How well do first-principles methods describe Ce3Sn7 (Cmmm)?

Band gap
- expt.: 0 eV (Ce3Sn7 type, a metal, no gap)
- calculated, r2SCAN: 0.00 eV